Calculated properties

Crystal & Space group & Case & Theory & Remark & Shortest anomalous-dispersion wavelength λ$_{min}$ of a waveguide [nm] \\
\hline
zinc-blende GaAs & - & - & MPB, on r²SCAN+rVV10 with the gap of HSE06 & - & 981 \\
ScInTe3 & Cmc21 & - & MPB, on r²SCAN with the gap of HSE06 & the shortest wavelength that was tried & 1064 \\
SrSi4O9 & P321 & - & MPB, on r²SCAN with the gap of HSE06 & - & 560 \\
Sr$_3$Si$_2$As$_4$ & C2/c, monoclinic & - & MPB, on r²SCAN with the gap of HSE06 & - & 918 \\
zinc-blende MgSe & - & - & MPB, on r²SCAN with the gap of HSE06 & - & 767 \\
Mg$_3$MoO$_6$ & R$\bar{3}$, rhombohedral & - & MPB, on r²SCAN with the gap of HSE06 & - & 799 \\
double perovskite Ca$_2$ScNbO$_6$ & - & - & MPB, on r²SCAN with the gap of HSE06 & - & 626 \\
K2In2Te3 & C2/m & - & MPB, on r²SCAN+rVV10 with the gap of HSE06 & - & 944 \\
Ti$_3$GeO$_8$ & P2/m, monoclinic & - & MPB, on r²SCAN with the gap of HSE06 & - & 635 \\
Ba$_3$SnO$_5$ & I4/mcm, tetragonal & - & MPB, on r²SCAN with the gap of HSE06 & - & 674 \\
Ca$_3$Zr$_2$O$_7$ & Cmcm, orthorhombic & - & MPB, on r²SCAN with the gap of HSE06 & - & 615 \\
Ca2TiSnSi2O10 & P-1 & - & MPB, on r²SCAN with the gap of HSE06 & - & 663 \\
Sr$_5$Ta$_4$O$_{15}$ & P$\bar{3}$m1, trigonal & - & MPB, on r²SCAN with the gap of HSE06 & - & 601 \\
tetragonal Ba$_2$YTaO$_6$ & - & - & MPB, on r²SCAN with the gap of HSE06 & - & 590 \\
RbBa$_2$Ta$_3$O$_{10}$ & P4/mmm, tetragonal & - & MPB, on r²SCAN with the gap of HSE06 & - & 598 \\
chalcopyrite LiGaTe2 & I-42d & - & MPB, on r²SCAN+rVV10 with the gap of HSE06 & - & 850 \\
HgO2 & Pbca & - & MPB, on r²SCAN with the gap of HSE06 & - & 896 \\
Zn5Se4S & R3m & - & MPB, on r²SCAN+rVV10 with the gap of HSE06 & - & 735 \\
SrLa$_2$WO$_7$ & P2$_1$/c, monoclinic & - & MPB, on r²SCAN with the gap of HSE06 & - & 627 \\
Ca$_5$In$_2$Sb$_6$ & Pbam, orthorhombic & - & MPB, on r²SCAN+rVV10 with the gap of HSE06 & the shortest wavelength that was tried & 2184 \\
Pb$_3$TiO$_5$ & P2$_1$, monoclinic & - & MPB, on r²SCAN+rVV10 with the gap of HSE06 & - & 701 \\
La$_3$Au$_3$Bi$_4$ & I$\bar{4}$3d, cubic & - & MPB, on r²SCAN+rVV10 with the gap of HSE06 & the shortest wavelength that was tried & 1786 \\
Sr$_2$InTaO$_6$ & I4/m, tetragonal & - & MPB, on r²SCAN with the gap of HSE06 & - & 586 \\
cubic pyrochlore Ca$_2$Nb$_2$O$_7$ & - & - & MPB, on r²SCAN with the gap of HSE06 & - & 694 \\
Li$_4$TaNb$_3$O$_{12}$ & R3, rhombohedral & - & MPB, on r²SCAN with the gap of HSE06 & - & 622 \\
α-quartz SiO$_2$ & - & - & MPB, on r²SCAN with the gap of HSE06 & - & 714 \\
Zr$_3$GeO$_8$ & I$\bar{4}$2m, tetragonal & - & MPB, on r²SCAN with the gap of HSE06 & - & 523 \\
Ba$_2$CdS$_3$ & Pnma, orthorhombic & gap: G0W0 & MPB, on r²SCAN+rVV10 with the gap of G₀W₀@r²SCAN & - & 689 \\
LaAuO$_3$ & Pbcm, orthorhombic & - & MPB, on r²SCAN with the gap of HSE06 & - & 673 \\
scheelite-type CaMoO$_4$ & I4$_1$/a, tetragonal & - & MPB, on r²SCAN with the gap of HSE06 & - & 633 \\
Y$_3$InO$_6$ & Ia$\bar{3}$, cubic & - & MPB, on r²SCAN with the gap of HSE06 & - & 632 \\
Cd4Te3Se & P-43m & - & MPB, on r²SCAN+rVV10 with the gap of HSE06 & - & 1148 \\